Relaxed structures from a DFT study of an O vacancy near the interface of HfO2/SiO2 on Si(110)

They can include metastable forms and reference structures, such as a clean host or a free molecule. Learned potentials proposed many of the starting structures, and made any amorphous part.

A reaction's end (H5Hf34O129Si122, charge +1), relaxed in r2SCAN:
290
Lattice="10.8885 0 0 0 11.549 0 -0.6497 0.8591 35.8661" pbc="T T T"
Si 2.416 5.846 0.169
Si 6.773 3.953 0.344
Si 8.033 5.992 0.271
Si 1.195 7.902 0.318
Si 6.727 7.969 0.261
Si 2.558 9.858 0.255
Si 7.923 10.029 0.34
Si 6.516 0.367 0.527
Si 8.117 2.043 0.523
Si 2.6 2.127 0.471
Si 1.122 3.933 0.535
Si 1.246 0.219 0.574
Si 3.945 5.957 2.082
Si 5.323 7.903 2.186
Si 3.904 9.795 2.229
Si 5.371 4.061 2.275
Si 9.353 5.972 2.27
Si 10.742 7.908 2.286
Si 9.35 9.847 2.273
Si 5.2 0.199 2.407
Si 9.454 2.092 2.424
Si 3.949 2.172 2.379
Si 10.713 4.049 2.446
Si 10.784 0.164 2.473
Si 2.613 5.98 4.118
Si 6.66 0.179 4.25
Si 6.681 4.064 4.231
Si 8.028 5.989 4.21
Si 1.21 7.885 4.214
Si 6.639 7.888 4.163
Si 2.587 9.789 4.209
Si 8.016 9.803 4.218
Si 1.266 0.18 4.336
Si 8.006 2.111 4.266
Si 2.564 2.151 4.276
Si 1.228 4.083 4.308
Si 5.311 4.055 6.145
Si 3.941 5.974 6.099
Si 9.382 5.983 6.142
Si 5.305 7.89 6.101
Si 3.956 9.809 6.14
Si 5.303 0.193 6.161
Si 10.748 0.187 6.209
Si 3.957 2.129 6.166
Si 9.391 2.122 6.187
Si 10.745 4.062 6.223
Si 10.763 7.889 6.159
Si 9.383 9.807 6.157
Si 8.014 5.981 8.049
Si 6.64 7.891 8.031
Si 6.657 0.199 8.084
Si 2.598 2.122 8.086
Si 8.031 2.121 8.117
Si 1.238 4.044 8.141
Si 6.666 4.045 8.075
Si 2.602 5.96 8.069
Si 1.253 7.9 8.073
Si 2.609 9.82 8.086
Si 8.009 9.811 8.084
Si 1.246 11.736 8.103
Si 9.448 5.992 9.908
Si 5.269 7.881 9.945
Si 3.918 2.132 10.033
Si 9.444 2.114 10.022
Si 5.331 4.024 10.019
Si 3.938 5.929 10.034
Si -0.111 7.919 9.983
Si 9.384 9.821 10.006
Si -0.135 11.724 9.995
Si 5.294 11.749 10.004
Si -0.132 4.069 10.071
Si 3.936 9.823 10.054
Si 6.879 4.02 11.821
Si 8.122 5.984 11.795
Si 6.735 7.856 11.752
Si 2.403 2.183 11.871
Si 1.262 7.867 11.898
Si 1.188 11.735 11.92
Si 6.695 11.768 11.886
Si 8.136 2.057 11.972
Si 2.568 5.942 11.991
Si 2.562 9.829 12.014
Si 8.043 9.81 11.955
Si 1.053 4.077 12.13
Si 5.167 0.446 13.636
Si 3.867 2.364 13.608
Si 5.41 4.109 13.554
Si 5.427 7.972 13.64
Si 4.085 6.005 13.801
Si 9.287 5.997 13.813
Si -0.07 7.781 13.796
Si 4.169 9.895 13.761
Si 9.488 9.683 13.854
Si -0.089 11.69 13.882
Si 9.261 1.921 14.079
Si 10.478 4.011 14.15
H 5.841 0.76 14.908
H 8.296 6.198 14.909
O 6.434 8.285 14.903
O 3.29 2.795 15.133
O 5.646 3.96 15.232
O 0.833 7.788 15.208
O 8.214 1.509 15.348
O 3.515 5.492 15.299
O 8.765 9.362 15.318
O 4.025 9.602 15.396
O 0.295 4.237 15.659
Si 4.109 4.047 15.85
Si 7.27 9.199 15.917
Si 1.023 11.486 15.964
O 6.83 10.765 16.128
O 0.299 10.105 16.443
Si 7.489 0.637 16.506
O 2.568 11.37 16.473
Si 0.884 8.601 16.592
Si 3.382 9.989 16.8
O 0.366 1.048 16.961
H 9.676 0.53 17.129
Si -0.104 4.493 17.194
O 2.384 8.759 17.169
O 7.135 8.479 17.338
O 4.04 3.935 17.441
O 9.418 5.361 17.355
O 6.487 1.421 17.498
O 8.814 11.779 17.518
O -0.024 7.947 17.726
O 10.454 3.128 17.996
O 1.076 5.233 18.025
O 4.368 10.134 18.081
Si 0.503 1.876 18.354
O 7.039 5.873 18.612
Si 8.63 5.744 18.692
O 1.961 2.228 18.948
Si 6.483 1.81 19.092
O 8.956 7.321 19.158
Hf 6.812 7.913 19.168
O 7.293 3.164 19.314
Hf 3.642 3.716 19.345
Si 10.461 7.967 19.268
O -0.127 0.962 19.574
Si 1.235 5.519 19.636
O 4.738 7.979 19.592
Si 4.167 9.555 19.606
Hf 9.095 11.098 19.553
O 4.984 2.053 19.735
O 7.694 9.633 19.811
O 7.249 0.599 19.906
O 2.82 5.589 19.877
O 0.538 6.938 20.048
O 10.355 9.423 19.978
O 8.983 4.975 20.076
O 2.682 9.828 20.141
O 0.568 4.31 20.474
O 5.006 4.779 20.471
Hf 6.977 4.549 20.711
O 5.199 10.179 20.688
O 6.657 6.72 20.984
Hf 1.587 1.454 21.071
O 2.968 2.946 21.115
Hf 4.438 6.648 21.386
O 9.008 11.295 21.5
Hf 6.854 10.769 21.592
O 3.148 12.036 21.803
Hf 10.08 4.661 21.915
Hf 4.557 2.118 22
O 6.368 3.059 22.037
O 3.049 7.971 21.995
O 0.683 11.202 21.99
O 9.522 7.443 22.103
Hf 9.978 9.418 22.245
Hf 2.463 9.999 22.154
O 8.05 5.031 22.51
O 7.748 9.203 22.518
O 5.637 12.013 22.62
O 9.438 2.884 22.678
O 1.007 2.158 22.828
O 3.398 5.581 22.779
Hf 7.695 7.121 22.805
O 0.517 5.54 22.972
O 0.922 8.785 22.963
O 5.575 7.418 23.078
Hf 10.129 0.894 23.26
Hf 1.764 6.975 23.454
O 3.738 2.907 23.718
Hf 7.557 2.927 23.74
O 3.78 10.019 23.751
O 8.218 1 23.873
O 9.731 10.492 23.874
O 5.971 4.695 24.429
Hf 4.007 4.861 24.54
Hf 4.876 8.492 24.626
O 6.292 10.122 24.614
Hf 4.971 11.678 24.59
O 8.314 6.76 24.74
O 6.03 1.887 24.779
Hf 1.903 2.302 24.754
O 3.325 7.117 24.814
O 0.18 1.143 25.016
O 3.131 0.776 25.256
O 2.072 4.286 25.266
O 0.673 6.806 25.346
Hf 8.264 10.534 25.442
O 7.949 3.531 25.633
Hf 7.145 5.455 26.013
O 5.848 7.087 25.99
O 9.73 9.236 26.003
Hf 9.793 7.35 26.116
O 8.862 12.041 26.489
O 3.88 5.424 26.647
O 4.508 9.246 26.602
O 5.287 11.814 26.638
Hf 6.437 2.351 26.736
Hf 1.734 5.68 26.814
O 1.588 2.05 26.887
O 7.365 9.804 27.082
Hf -0.112 12.068 27.067
O 4.393 2.572 27.173
O 8.576 6.145 27.317
Hf 3.251 0.802 27.421
O 6.218 4.288 27.39
O 1.734 10.845 27.381
Hf 4.453 7.341 27.47
O 0.134 4.661 27.566
O 2.443 7.553 27.6
Hf 5.724 10.202 27.939
O -0.12 7.408 27.969
Hf 1.113 9.046 28.267
Hf 4.39 4.178 28.425
O 6.804 1.697 28.529
O -0.436 1.753 28.498
O 2.452 4.557 28.473
O -0.515 10.449 28.472
Hf 1.029 3.047 28.718
O 5.352 8.5 28.946
Hf 9.762 5.674 28.98
O 4.892 6.057 29.032
O 4.297 11.443 29.014
O 2.636 1.836 29.258
O 8.017 11.313 29.611
O 8.249 4.624 29.727
Si 9.473 10.635 29.822
Si 7.303 1.178 29.964
O 0.191 4.357 30.13
O 1.724 8.969 30.075
O 4.679 3.296 30.313
O 9.13 9.169 30.302
Hf 4.105 1.144 30.602
O 8.343 2.195 30.637
O 9.742 6.756 30.634
Hf 5.344 7.206 30.654
O 6.029 0.914 30.916
O -0.511 11.461 30.869
Si 8.17 3.747 31.078
O 7.211 7.502 31.07
Si 8.768 7.898 31.207
O 3.983 8.404 31.37
Si 2.387 8.481 31.493
O 0.417 2.304 31.59
Si 0.053 3.893 31.7
Si 5.184 4.039 31.72
O 4.803 5.583 31.719
O 6.784 3.907 31.882
O 1.8 7.023 31.886
Si -0.233 0.891 32.109
O 9.392 4.088 32.111
O 3.289 11.756 32.113
O 1.114 4.64 32.658
O 9.014 8.349 32.741
O 1.979 9.496 32.67
O 4.426 3.076 32.809
O 9.288 1.127 32.931
Si 2.272 11.016 33.134
O 0.857 11.785 33.088
Si 1.298 6.184 33.165
O -0.173 6.617 33.645
Si 9.596 7.682 34.074
Si 4.365 3.04 34.445
Si 8.979 1.152 34.509
O 2.285 6.402 34.455
O 2.747 10.944 34.694
O 8.159 2.493 34.925
O 2.822 3.053 34.924
O 5.13 4.393 34.939
O 8.432 6.889 34.868
H 5.169 8.805 34.94
O 8.198 11.327 34.899
O 5.05 1.675 35.002
O -0.612 8.83 34.992
O -0.492 1.25 35.241
H -0.477 4.617 35.266

A reaction's end (H5Hf34O129Si122, charge +1), relaxed in r2SCAN:
290
Lattice="10.8885 0 0 0 11.549 0 -0.6497 0.8591 35.8661" pbc="T T T"
Si 2.412 5.837 0.164
Si 2.556 9.85 0.249
Si 6.773 3.946 0.348
Si 8.032 5.984 0.272
Si 1.193 7.894 0.316
Si 6.724 7.959 0.263
Si 7.918 10.021 0.341
Si 6.511 0.361 0.526
Si 8.114 2.035 0.527
Si 2.598 2.118 0.471
Si 1.12 3.924 0.535
Si 1.245 0.209 0.575
Si 3.941 5.945 2.082
Si 5.32 7.891 2.186
Si 3.9 9.784 2.229
Si 5.368 4.05 2.277
Si 9.354 5.961 2.27
Si 10.743 7.897 2.288
Si 9.348 9.835 2.275
Si 5.196 0.188 2.407
Si 9.455 2.08 2.426
Si 3.946 2.161 2.382
Si 10.713 4.037 2.448
Si 10.785 0.152 2.477
Si 2.612 5.967 4.121
Si 6.659 0.164 4.249
Si 6.68 4.051 4.23
Si 8.027 5.976 4.21
Si 1.209 7.872 4.217
Si 6.637 7.875 4.162
Si 2.587 9.776 4.213
Si 8.016 9.789 4.22
Si 1.264 0.165 4.341
Si 2.562 2.136 4.28
Si 8.005 2.097 4.267
Si 1.227 4.069 4.31
Si 5.31 4.038 6.143
Si 3.941 5.958 6.103
Si 9.379 5.968 6.143
Si 5.305 7.874 6.1
Si 3.957 9.793 6.144
Si 5.306 0.175 6.163
Si 10.747 0.169 6.216
Si 3.958 2.111 6.169
Si 9.391 2.105 6.188
Si 10.742 4.046 6.225
Si 10.763 7.873 6.162
Si 9.381 9.79 6.16
Si 8.01 5.964 8.05
Si 6.634 7.875 8.032
Si 2.598 2.102 8.09
Si 8.03 2.101 8.118
Si 1.24 4.024 8.14
Si 6.665 4.025 8.07
Si 2.603 5.941 8.075
Si 1.256 7.882 8.074
Si 2.611 9.802 8.093
Si 8.011 9.79 8.091
Si 1.247 11.716 8.11
Si 6.656 11.727 8.088
Si 9.455 5.972 9.9
Si 5.26 7.865 9.944
Si 3.909 2.108 10.044
Si 9.458 2.089 10.015
Si 5.325 4 10.008
Si 3.939 5.908 10.042
Si -0.099 7.893 9.989
Si 9.389 9.793 10.015
Si -0.131 11.695 10.006
Si 5.291 11.73 10.007
Si -0.126 4.051 10.072
Si 3.924 9.809 10.072
Si 6.739 7.827 11.735
Si 6.895 3.998 11.788
Si 8.134 5.965 11.786
Si 2.387 2.155 11.886
Si 1.276 7.835 11.906
Si 6.688 11.73 11.891
Si 8.126 2.026 11.951
Si 2.602 5.918 12.025
Si 2.548 9.809 12.043
Si 8.038 9.782 11.957
Si 1.151 11.718 11.959
Si 1.068 4.068 12.128
Si 5.435 4.033 13.519
Si 5.15 0.387 13.63
Si 3.871 2.312 13.604
Si 5.46 7.927 13.636
Si 4.153 5.945 13.828
Si 9.286 6.009 13.811
Si -0.061 7.788 13.796
Si 4.173 9.829 13.774
Si 9.466 9.658 13.864
Si 9.319 1.964 14.012
Si -0.126 11.656 13.95
Si 10.505 4.048 14.151
H 5.801 0.71 14.905
H 8.293 6.179 14.907
O 6.49 8.259 14.868
O 3.353 2.745 15.145
O 5.754 3.807 15.197
O 0.828 7.845 15.205
O 3.659 5.418 15.343
O 8.804 9.28 15.339
O 8.039 1.702 15.441
H 7.362 2.422 15.425
O 4.095 9.498 15.404
O 0.284 4.246 15.665
Si 4.218 3.953 15.876
Si 7.291 9.176 15.912
O 6.884 10.768 16.023
Si 1.025 11.496 16.006
O 2.611 11.298 16.337
O 0.303 10.138 16.537
Si 0.875 8.624 16.615
Si 7.525 0.533 16.696
Si 3.403 9.943 16.775
O 0.582 1.182 16.911
Si -0.131 4.492 17.206
O 2.388 8.736 17.163
O 9.388 5.362 17.342
O 7.094 8.505 17.341
O 6.43 1.372 17.534
O 4.167 3.848 17.459
O 8.795 11.712 17.584
O -0.025 7.923 17.721
O 10.422 3.13 18.002
O 1.052 5.238 18.019
O 4.367 10.135 18.064
Si 0.517 1.9 18.338
O 7.023 5.905 18.606
Si 8.612 5.762 18.686
O 1.954 2.313 18.976
Si 6.466 1.817 19.125
O 8.952 7.336 19.147
Hf 6.816 7.952 19.192
O 7.241 3.2 19.277
Si 10.461 7.975 19.267
Hf 3.639 3.722 19.361
Hf 9.134 11.134 19.478
O -0.072 0.965 19.561
Si 1.225 5.522 19.63
O 4.737 8 19.604
Si 4.178 9.582 19.605
O 4.971 2.045 19.777
O 2.813 5.589 19.847
O 7.714 9.654 19.814
O 7.275 0.648 19.941
O 0.536 6.944 20.046
O 10.374 9.436 19.957
O 8.97 4.985 20.064
O 2.696 9.857 20.141
O 0.557 4.324 20.48
O 4.998 4.804 20.486
Hf 6.967 4.569 20.709
O 5.23 10.218 20.653
O 6.661 6.743 20.983
Hf 1.591 1.482 21.07
O 2.98 2.972 21.138
Hf 4.441 6.673 21.394
O 9.029 11.312 21.488
Hf 6.895 10.802 21.572
O 3.148 12.055 21.81
Hf 10.069 4.682 21.916
Hf 4.564 2.119 22.011
O 6.374 3.07 22.03
O 3.045 7.989 21.993
O 0.691 11.221 21.99
O 9.515 7.46 22.078
Hf 9.97 9.447 22.222
Hf 2.457 10.019 22.153
O 8.043 5.052 22.506
O 7.752 9.225 22.524
O 5.644 12.013 22.622
O 9.431 2.901 22.676
O 0.999 2.177 22.825
O 3.387 5.6 22.776
Hf 7.7 7.146 22.802
O 0.503 5.562 22.976
O 0.915 8.8 22.952
O 5.572 7.43 23.075
Hf 10.121 0.901 23.239
Hf 1.756 6.996 23.45
O 3.734 2.92 23.727
Hf 7.556 2.935 23.736
O 3.777 10.029 23.751
O 8.212 1.007 23.866
O 9.734 10.501 23.87
O 5.963 4.708 24.426
Hf 3.997 4.868 24.532
Hf 4.869 8.502 24.624
O 6.288 10.123 24.626
Hf 4.973 11.68 24.584
Hf 1.897 2.308 24.747
O 8.312 6.781 24.74
O 6.025 1.898 24.775
O 3.316 7.132 24.816
O 0.176 1.147 25.007
O 3.131 0.782 25.253
O 2.061 4.294 25.265
O 0.665 6.819 25.35
Hf 8.266 10.539 25.431
O 7.945 3.541 25.629
Hf 7.139 5.465 26.005
O 5.842 7.095 25.989
O 9.742 9.254 26.009
Hf 9.787 7.367 26.116
O 8.854 12.047 26.483
O 3.873 5.43 26.644
O 4.502 9.253 26.603
O 5.289 11.821 26.636
Hf 6.435 2.358 26.73
Hf 1.727 5.687 26.807
O 1.585 2.053 26.881
O 7.37 9.803 27.077
Hf -0.118 12.07 27.053
O 4.391 2.574 27.175
O 8.57 6.153 27.315
Hf 3.248 0.804 27.41
O 6.212 4.297 27.383
O 1.728 10.848 27.376
Hf 4.446 7.348 27.466
O 0.127 4.666 27.563
O 2.437 7.559 27.601
Hf 5.728 10.205 27.929
O -0.128 7.415 27.973
Hf 1.108 9.052 28.263
Hf 4.384 4.185 28.418
O 6.806 1.707 28.526
O -0.44 1.754 28.489
O 2.445 4.561 28.469
O 10.369 10.455 28.473
Hf 1.025 3.048 28.705
O 5.351 8.505 28.944
Hf 9.757 5.678 28.972
O 4.886 6.063 29.03
O 4.294 11.445 29.009
O 2.628 1.837 29.255
O 8.012 11.316 29.614
O 8.244 4.627 29.725
Si 9.469 10.639 29.82
Si 7.3 1.183 29.96
O 0.185 4.352 30.127
O 1.719 8.974 30.075
O 4.671 3.3 30.31
O 9.13 9.173 30.307
Hf 4.098 1.145 30.59
O 8.342 2.196 30.64
O 9.739 6.756 30.633
Hf 5.341 7.212 30.646
O 6.024 0.922 30.911
O -0.514 11.463 30.87
Si 8.166 3.75 31.074
O 7.208 7.507 31.071
Si 8.766 7.898 31.204
O 3.978 8.405 31.37
Si 2.383 8.485 31.488
O 0.413 2.304 31.602
Si 0.047 3.893 31.695
Si 5.18 4.044 31.713
O 4.801 5.588 31.717
O 6.779 3.909 31.88
O 1.795 7.027 31.887
Si -0.236 0.891 32.111
O 9.388 4.091 32.11
O 3.284 11.762 32.112
O 1.11 4.641 32.655
O 9.013 8.344 32.742
O 1.977 9.497 32.671
O 4.425 3.083 32.811
O 9.284 1.122 32.935
Si 2.268 11.019 33.13
O 0.85 11.783 33.095
Si 1.296 6.183 33.161
O -0.17 6.615 33.657
Si 9.592 7.677 34.072
Si 4.364 3.039 34.442
Si 8.974 1.145 34.51
O 2.285 6.394 34.455
O 2.746 10.943 34.692
O 8.153 2.486 34.93
O 2.822 3.048 34.928
O 5.127 4.39 34.948
O 8.43 6.881 34.869
H 5.165 8.794 34.943
O 8.193 11.32 34.902
O 5.049 1.673 35.003
O -0.622 8.824 35
O -0.502 1.243 35.253
H -0.484 4.606 35.27

A reaction's end (H5Hf34O129Si122, charge +1), relaxed in HSE06:
290
Lattice="10.8885 0 0 0 11.549 0 -0.6497 0.8591 35.8661" pbc="T T T"
Si 2.38 5.832 0.191
Si 8.006 5.976 0.293
Si 1.162 7.889 0.337
Si 6.692 7.946 0.275
Si 2.536 9.839 0.256
Si 7.878 10.013 0.339
Si 6.751 3.938 0.373
Si 6.478 0.358 0.53
Si 8.09 2.02 0.534
Si 2.57 2.112 0.472
Si 1.091 3.917 0.548
Si 1.222 0.195 0.582
Si 3.905 5.931 2.098
Si 5.283 7.875 2.195
Si 3.868 9.768 2.237
Si 5.33 4.036 2.289
Si 9.321 5.951 2.286
Si 10.702 7.89 2.297
Si 9.309 9.827 2.271
Si 5.156 0.176 2.407
Si 3.907 2.148 2.388
Si 9.422 2.066 2.435
Si 10.751 0.139 2.477
Si 10.676 4.025 2.455
Si 2.567 5.951 4.123
Si 6.615 0.15 4.244
Si 6.637 4.035 4.238
Si 7.982 5.96 4.213
Si 1.166 7.857 4.22
Si 6.594 7.858 4.167
Si 2.544 9.759 4.21
Si 7.969 9.774 4.208
Si 1.225 0.149 4.337
Si 2.515 2.123 4.279
Si 7.959 2.082 4.265
Si 1.183 4.054 4.316
Si 5.252 0.16 6.148
Si 5.258 4.021 6.142
Si 3.889 5.939 6.1
Si 9.326 5.95 6.143
Si 5.254 7.852 6.1
Si 3.911 9.774 6.135
Si 9.33 9.77 6.142
Si 10.688 0.152 6.19
Si 3.906 2.096 6.165
Si 9.336 2.088 6.184
Si 10.685 4.028 6.219
Si 10.71 7.853 6.154
Si 7.95 5.942 8.044
Si 6.574 7.85 8.034
Si 2.536 2.088 8.079
Si 7.969 2.084 8.109
Si 1.173 4.004 8.133
Si 6.604 4.005 8.071
Si 2.542 5.913 8.062
Si 1.199 7.858 8.062
Si 2.553 9.777 8.069
Si 7.944 9.769 8.057
Si 1.198 11.695 8.065
Si 6.598 11.71 8.067
Si 9.382 5.954 9.897
Si 5.176 7.83 9.934
Si 10.679 11.679 9.926
Si 3.845 2.09 10.031
Si 9.387 2.076 10.011
Si 5.272 3.971 10.012
Si 3.865 5.874 10.03
Si -0.168 7.871 9.965
Si 3.858 9.785 10.043
Si 9.321 9.768 9.968
Si 5.217 11.71 9.969
Si 10.696 4.032 10.065
Si 6.833 3.963 11.803
Si 8.051 5.94 11.779
Si 6.614 7.782 11.754
Si 6.609 11.718 11.841
Si 2.347 2.153 11.891
Si 1.196 7.816 11.88
Si 7.904 9.738 11.854
Si 1.12 11.703 11.854
Si 8.088 1.973 11.965
Si 2.519 5.899 11.999
Si 2.479 9.779 12.003
Si 0.993 4.039 12.119
Si 5.372 4.082 13.537
Si 10.358 11.593 13.476
Si 5.117 0.397 13.604
Si 3.84 2.331 13.617
Si 5.351 7.969 13.681
Si 9.313 9.535 13.745
Si 9.207 5.932 13.799
Si 4.047 5.974 13.809
Si -0.145 7.708 13.768
Si 4.067 9.881 13.755
Si 10.428 3.967 14.13
Si 9.158 1.904 14.165
H 1.714 0.788 14.726
H 5.848 0.623 14.848
H 8.226 6.139 14.898
O 6.333 8.332 14.938
O 3.311 2.764 15.149
O 5.643 3.948 15.196
O 0.697 7.808 15.198
O 8.706 9.306 15.249
O 3.506 5.445 15.297
O 8.176 1.503 15.418
O 3.836 9.676 15.38
O 0.238 4.199 15.616
O 0.692 10.36 15.761
Si 4.128 4.018 15.868
Si 7.232 9.221 15.939
O 6.842 10.79 16.106
Si 1.482 11.762 16.061
Si 0.847 8.861 16.406
Si 7.59 0.581 16.657
O 0.57 1.164 16.944
Si 3.425 9.938 16.904
O 2.805 11.438 16.919
Si -0.099 4.503 17.164
O 2.275 8.815 17.163
O 9.456 5.412 17.338
O 7.149 8.489 17.343
O 4.081 3.906 17.446
O 6.503 1.403 17.543
O -0.251 8.637 17.554
O 8.799 11.676 17.62
O 1.127 5.266 17.883
O 10.456 3.168 18
O 4.503 9.883 18.095
Si 0.515 1.925 18.36
O 7.093 5.935 18.609
Si 8.681 5.804 18.686
O 1.947 2.331 19
Si 6.507 1.828 19.119
O 9.047 7.386 19.077
Si 10.478 8.191 19.092
Hf 6.869 7.959 19.198
O 7.305 3.193 19.31
Hf 3.649 3.758 19.369
Si 1.303 5.689 19.465
Hf 9.118 11.186 19.503
O -0.078 1.005 19.584
O 0.715 7.195 19.635
O 4.798 7.927 19.683
Si 4.24 9.495 19.671
O 5.009 2.087 19.762
O 2.878 5.646 19.754
O 7.731 9.66 19.852
O 7.268 0.648 19.977
O 10.365 9.516 20.006
O 8.991 5.032 20.067
O 2.757 9.831 20.147
O 0.573 4.625 20.411
O 5.031 4.81 20.512
Hf 7.013 4.573 20.708
O 5.268 10.152 20.722
O 6.732 6.743 20.997
Hf 1.641 1.441 21.064
O 2.998 2.968 21.129
Hf 4.519 6.67 21.439
O 9.044 11.328 21.532
Hf 6.935 10.787 21.613
O 3.205 12.043 21.8
Hf 10.12 4.759 21.909
Hf 4.609 2.132 21.986
O 6.413 3.086 22.047
O 3.113 7.989 22.029
O 0.744 11.207 21.978
O 9.589 7.421 22.076
Hf 10.019 9.444 22.224
Hf 2.51 10.01 22.164
O 8.088 5.054 22.51
O 7.839 9.208 22.553
O 5.68 12.035 22.622
O 9.491 2.944 22.666
O 1.043 2.157 22.804
O 3.428 5.602 22.799
Hf 7.767 7.136 22.81
O 0.564 5.564 23.01
O 0.967 8.794 22.951
O 5.644 7.423 23.096
Hf 10.155 0.915 23.232
Hf 1.814 6.996 23.474
O 3.778 2.918 23.716
Hf 7.612 2.955 23.736
O 3.817 10.035 23.768
O 8.263 1.042 23.868
O 9.798 10.518 23.875
O 6.006 4.711 24.446
Hf 4.041 4.858 24.541
Hf 4.92 8.51 24.631
O 6.328 10.144 24.604
Hf 5.003 11.702 24.581
Hf 1.932 2.314 24.735
O 6.078 1.899 24.796
O 8.365 6.746 24.75
O 3.375 7.131 24.837
O 0.218 1.173 25.003
O 3.162 0.799 25.252
O 2.116 4.292 25.274
O 0.723 6.819 25.373
Hf 8.312 10.534 25.426
O 7.979 3.545 25.642
Hf 7.175 5.462 26.018
O 5.891 7.101 26.002
O 9.743 9.218 25.997
Hf 9.831 7.34 26.127
O 8.922 12.03 26.469
O 4.539 9.246 26.594
O 5.288 11.815 26.634
Hf 6.475 2.36 26.74
O 3.92 5.426 26.658
Hf 1.779 5.684 26.819
O 1.626 2.061 26.882
Hf -0.067 12.082 27.049
O 7.386 9.842 27.076
O 4.439 2.572 27.21
O 8.612 6.147 27.328
Hf 3.277 0.814 27.41
O 6.257 4.288 27.404
O 1.758 10.849 27.376
Hf 4.48 7.351 27.463
O 0.17 4.686 27.583
O 2.47 7.555 27.611
Hf 5.743 10.218 27.923
O -0.1 7.426 27.989
Hf 1.14 9.052 28.276
Hf 4.429 4.196 28.43
O 6.859 1.641 28.51
O -0.397 1.767 28.48
O 2.488 4.56 28.478
O -0.472 10.467 28.494
Hf 1.061 3.057 28.703
O 5.352 8.52 28.943
Hf 9.787 5.681 28.989
O 4.926 6.076 29.031
O 4.309 11.445 29.01
O 2.652 1.836 29.265
O 8.271 4.63 29.738
O 8.07 11.303 29.673
Si 9.538 10.657 29.853
Si 7.333 1.165 29.966
O 0.208 4.341 30.143
O 1.756 8.963 30.083
O 4.693 3.298 30.328
O 9.25 9.195 30.375
Hf 4.117 1.141 30.592
O 8.349 2.202 30.644
O 9.742 6.757 30.648
Hf 5.369 7.234 30.642
O 6.043 0.913 30.897
O -0.446 11.501 30.885
O 7.232 7.577 31.031
Si 8.182 3.752 31.08
Si 8.793 7.916 31.216
O 3.996 8.396 31.395
Si 2.405 8.494 31.505
O 0.432 2.323 31.669
Si 0.059 3.904 31.714
Si 5.202 4.053 31.724
O 4.848 5.6 31.709
O 6.798 3.907 31.889
O 1.794 7.056 31.933
Si -0.211 0.904 32.149
O 9.398 4.095 32.118
O 3.305 11.789 32.14
O 1.108 4.667 32.673
O 2.001 9.526 32.667
O 4.434 3.118 32.831
O 8.987 8.313 32.773
O 9.291 1.101 32.952
Si 2.291 11.036 33.147
O 0.873 11.799 33.135
Si 1.29 6.2 33.192
O -0.175 6.617 33.701
Si 9.571 7.663 34.102
Si 8.946 1.124 34.518
Si 4.348 3.055 34.455
O 2.271 6.402 34.492
O 2.746 10.926 34.716
O 8.136 2.467 34.946
O 2.807 3.055 34.943
O 8.411 6.868 34.902
O 8.143 11.31 34.898
O 5.025 1.686 35.013
O 5.103 4.399 34.98
H 5.136 8.772 34.955
O 10.235 8.815 35.028
O -0.543 1.201 35.281
H -0.512 4.603 35.285
